First-principles data

At the r2SCAN+rVV10 level, monoclinic C₁₀H₇N₃O₅Zn [Cc] shows a modulus of rigidity (G) of 14.7 GPa, a Young modulus of 38.3 GPa, a Poisson ratio of 0.30, a density of 2.13 g/cc, a modulus of hydrostatic compression of 19.6 GPa and an A^U of 3.6.

At the DFT-r2SCAN level, orthorhombic Ag₂SiO₃ (silver metasilicate) [P2₁2₁2₁] shows a ΔE(VB1–VB2) of 0.00 eV.